| Crystal | Symmetry | Functional | Largest local d moment surviving at long times in the paramagnet [μB] | Maximum equal-time d-shell moment [μB] | m*/m_band |
|---|---|---|---|---|---|
| Sr6NiPt | #149 | PBEsol+DMFT | 0.000 | 0.767 | 1.007 |